Computed values

BiK6Na6P3 (Cm) / DFT-r2SCAN / average distance from the P site to its 11 nearest neighbors: 3.321 Å